MgCuAg (Imma) by WC (remark: doubtful: the cell and its end members may not have kept one structure) => ΔE_mix vs. Fd-3m MgCu2 and Fd-3m MgAg2 33.78 meV per atom
Mg2Cu3Ag (R-3m, No. 166) by LDA (remark: doubtful: the cell and its end members may not have kept one structure) => ΔE_mix vs. Fd-3m MgCu2 and Fd-3m MgAg2 18.58 meV per atom